[transition-state theory on optB88-vdW//r²SCAN+rVV10] amorphous SiO2 with 4.1 OH per nm², reaction O-H* + Hf(OiPr)4 → O-Hf(OiPr)3* + iPrOH (Hf(OiPr)4 = tetraisopropoxohafnium) at a full inhibitor layer of bis(dimethylamino)dimethylsilane (bound by SiMe2(NMe2)2 + H* → SiC4H12N* + C2H7N; 2.1 per nm²), less one molecule per cell,, 1.45 nm² cell, gas at 10 Pa (remark: not checked against measurements; an unconfirmed saddle; crowded by its periodic images; one patch of a glass that a learned potential made; the reference layer relaxed to a lower form; the slab has a lower form; with estimated vibrations): Arrhenius activation energy of the reaction from the adsorbed state (250 °C) = 0.17 eV, log10 of the rate constant of the reaction from the adsorbed state in s⁻¹ (250 °C) = 9.9